Computed values

Compound & Functional & Voigt–Reuss–Hill shear modulus [GPa] & VRH Young's modulus [GPa] & Elastic stiffness c11 [GPa] & Elastic stiffness c12 [GPa] & Elastic stiffness c44 [GPa] & Hill-averaged Poisson ratio \\
\hline
CsCl-type ScAg & PET-MAD-S 1.6 (machine-learned potential) & 35.87 & 93.26 & 107.8 & 62.75 & 49.00 & 0.300 \\